First-principles data

r2SCAN+D4 predicts that monoclinic Mg₂Si₂P₃As in C2, monoclinic (remark: without LO-TO splitting) has a highest-frequency Γ mode without LO–TO splitting of 481 cm^-1.
LDA gives FeRuIr6 in Cmmm (remark: not the ground state) a DOS within ~0.4 eV of E_F of 1.058 states/eV per atom, a spin polarization P close to the Fermi level of -0.23 % and a largest local spin magnetic moment μ_spin of 1.604 μ_B.
HISS predicts that GaAl3N3P in Cm (-3% biaxial strain in the (010) plane) has a calculated bandgap energy of 2.08 eV.
OFR2 predicts that cubic CaMgZnAl in F4̄3m, cubic (at 6 gigapascals) has an average volume per atom of 18.6 Å³ per atom.
r2SCAN+SOC predicts that Zn4SSeTe2 in P3m1 has a hole effective mass (harmonic mean over directions) of 0.257 m₀.
PET-MAD-S 1.6 (machine-learned potential) gives trigonal Nb₂W₃Mo₄ in P3̄m1, trigonal an average volume per atom of 16.2 Å³ per atom.
HSE06 predicts that tetragonal Sr₂CdO₂ClBr in I4mm, tetragonal (cell parameters taken from Sr₂ZnO₂ClBr) has a calculated direct gap E_g,dir of 3.100 eV.
PBEsol predicts that trigonal Mg₂LaS₃ in P3̄m1, trigonal has a DOS within ~0.2 eV of E_F of 0.282 states/eV per atom, a shear modulus (VRH average) of 45.31 GPa, an E_VRH of 113.8 GPa, a second-order elastic constant C11 of 128.4 GPa, a second-order elastic constant C12 of 46.14 GPa and a second-order elastic constant C13 of 52.37 GPa.